Crystal & Space group & Case & Method & Work function [eV] \\
\hline
La2InBi5 & Cmmm & (110) facet, half a plane of Bi termination above La & r2SCAN+rVV10 & 4.18 \\